bare Mo(110) vs. a-SiO2 (4.1 OH/nm²), initial uptake of Mo(CO)6 after the inhibitor pivalic acid (100 Pa; a full layer wherever it stays), precursor at 10 Pa
functional: transition-state theory on rev-vdW-DF2//r²SCAN+rVV10 (no better than guessing on published processes)
remark: this method missed its lab check on sticking probabilities; first steps on ideal surfaces, not a film's selectivity; one patch of a glass that a learned potential made; the limits are for a further step that takes 1 s or no time; the slab has a lower form; this approach missed its lab check on selectivity; uptake on Mo(110) is rough
lower limit of log10 of the uptake rate on Mo(110) over that on SiO2 (150 °C): -12.8
upper limit of log10 of the uptake rate on Mo(110) over that on SiO2 (150 °C): -1.9